Simulation summary

TaGa2 (I4/mmm), (110) surface / DFT (r2SCAN) (remark: perhaps lowered by a distortion) / surface energy σ: 1.00 J/m²
As2MgZn2(10-11) surface (P-3m1) / DFT (r2SCAN) / surface energy σ: 0.47 J/m²